DFT results

r2SCAN+rVV10 gives the (110) NOBF4 surface (Pnma) a surface energy of 0.23 J/m2.